Computed values

Formula, Symmetry, System, Method, Remark, Formation energy E_f [eV]
Al5 Co1 Nb1, "P4/mmm, No. 123", "neutral missing aluminum atom (12-fold site), 28-atom host supercell, chemical potentials taken from the elemental phases", r²SCAN, -, 1.00
TiAuIn2, P4/mmm, "neutral Au vacancy, 32-atom cell, from the pure elements", r²SCAN, -, 1.30
Ag4 Ba1 Pd2, "I4/mmm, No. 139", "neutral missing palladium atom, 28-atom host supercell, chemical potentials taken from the elemental phases", HSE, doubtful: it includes the strain energy of another functional's geometry, 1.71
Ge1 Mg2 O8 Si2, "C2/m, No. 12", "neutral germanium-on-silicon antisite, 26-atom host supercell, chemical potentials taken from the elemental phases", PET-OMat-S+D3(BJ) (machine-learned potential), -, 3.17
Mg1 N1 Y2, "P63/mmc, No. 194", "neutral yttrium-on-magnesium antisite, 32-atom host supercell, chemical potentials taken from the elemental phases", r2SCAN+D3(BJ), -, -0.12
As2 Ga2 In5 Sb5, "R3m, No. 160", "neutral missing indium atom (site 4 of 5), 42-atom host supercell, chemical potentials taken from the elemental phases", TM, doubtful: it includes the strain energy of another functional's geometry, 2.01
Al5 Ba3 Sn1 Sr2, "P-6m2, No. 187", "neutral tin-on-aluminum antisite (4-fold site), 33-atom host supercell, chemical potentials taken from the elemental phases", N12, doubtful: it includes the strain energy of another functional's geometry, -0.48
Zn3AsBr2I, Pm, "neutral Zn vacancy (next to 1 As, 1 Br and 2 I), 28-atom cell, from the pure elements", HSE, doubtful: it includes the strain energy of another functional's geometry, 1.90
S1 Te1 W1, "Cm, No. 8", "neutral tellurium-on-sulfur antisite (site 4 of 4), 24-atom host supercell, chemical potentials taken from the elemental phases", rVV10, -, 1.25
MgHgS2, R-3m, "neutral Mg-on-Hg antisite, 28-atom cell, from the pure elements", HSE, doubtful: it includes the strain energy of another functional's geometry, -0.90
Ni1 V8, "I4/mmm, No. 139", "neutral missing vanadium atom (14-fold site), 27-atom simulation cell, V-rich chemical potentials", r²SCAN, -, 2.75
S7 Se3 Sn4 Zr1, "P3m1, No. 156", "neutral sulfur self-interstitial, 45-atom host supercell, chemical potentials taken from the elemental phases", r²SCAN, doubtful: it includes the strain energy of another functional's geometry, 1.28
F2 K3 Na1 O6 P2, "P-3m1, No. 164", "neutral sodium-on-potassium antisite (6-fold site), 42-atom host supercell, chemical potentials taken from the elemental phases", r²SCAN, -, 0.54
In1 Ni8 Sn2, "Immm, No. 71", "neutral missing nickel atom (11-fold site), 33-atom host supercell, chemical potentials taken from the elemental phases", r2SCAN+rVV10, -, 0.88
Ag1 Au4 Pt1, "Cmc21, No. 36", "neutral silver-on-gold antisite (next to 3 Ag, 7 Au and 2 Pt), 36-atom host supercell, chemical potentials taken from the elemental phases", HSE, doubtful: it includes the strain energy of another functional's geometry, -0.08
NiCuTe, F-43m, "neutral Ni interstitial, 24-atom cell, from the pure elements", GGA-PBEsol, -, 0.50
Ca1 La2 Se4, "P2/m, No. 10", "neutral missing lanthanum atom (site 2 of 2), 28-atom host supercell, chemical potentials taken from the elemental phases", optPBE-vdW, doubtful: it includes the strain energy of another functional's geometry, 8.23
Cu4 In2 Sc1 Ti1, "P4/mmm, No. 123", "neutral missing scandium atom, 32-atom host supercell, chemical potentials taken from the elemental phases", r²SCAN, -, 2.55
Ba3 Bi4 O12, "Im-3, No. 204", "neutral missing bismuth atom, 38-atom host supercell, chemical potentials taken from the elemental phases", optPBE-vdW, doubtful: it includes the strain energy of another functional's geometry, 6.24
La2 Mg1 O6 V1, "R-3, No. 148", "neutral magnesium-on-lanthanum antisite, 30-atom host supercell, chemical potentials taken from the elemental phases", HSE, doubtful: it includes the strain energy of another functional's geometry, 4.41
Mo1 Nb2 S8 Ta1, "P-6m2, No. 187", "neutral niobium self-interstitial, 48-atom host supercell, chemical potentials taken from the elemental phases", r2SCAN+rVV10, doubtful: the cell isn't fully relaxed, -2.37
GaAl5Sb6, Pmm2, "neutral Sb vacancy (site 4 of 4), 48-atom cell, from the pure elements", r²SCAN, doubtful, 3.82
Br2 K4 O1, "I4/mmm, No. 139", "neutral hydrogen interstitial, 35-atom host supercell, chemical potentials taken from the elemental phases", MACE-MPA-0+D3(BJ) (machine-learned potential), -, -0.60
Cu1 Ga1 Zr1, "Imm2, No. 44", "neutral copper-on-gallium antisite, 24-atom host supercell, chemical potentials taken from the elemental phases", SevenNet-0 (machine-learned potential), -, 0.95